When the (11-20) face of 4H-SiC, initially bare, after uptake of 1.9 H per square nanometre (1.07 nm² cell) is calculated with r2SCAN+rVV10 (remark: from a provisional projection), the mean ICOHP per H-C bond, added H with 1 C neighbors is -7.95 eV and the average covalent bond order ICOBI between H and C for newly added H bonded to 1 C is 0.90.